compound & case & theory & remark & in-plane 2D polarization [pC/m] & electrostatic potential difference (top vacuum minus bottom vacuum) [V] & mean effective charge of a metal cation over its polar off-centre shift [e] \\
\hline
monolayer Sn$_2$SSe in the SnS structure, Sn and S on top, Sn and Se at the bottom & relaxed from a polar start & HSE06 on r2SCAN+rVV10 geometries & not checked against measurements & 331 & 0.017 & 4.4 \\